{"compound": "LiRh2Pb", "space_group": "Fm-3m, no. 225", "method": "DFT-r2SCAN", "density [g/cm³]": 11.33, "cohesive energy [eV/atom]": 4.09, "states at Fermi level [per eV per atom]": 0.338}
{"compound": "TlAlSi2S6", "space_group": "P1, no. 1", "method": "r2SCAN+rVV10", "density [g/cm³]": 3.56, "energy above competing phases [meV/atom]": -27, "cohesive energy [eV/atom]": 4.32}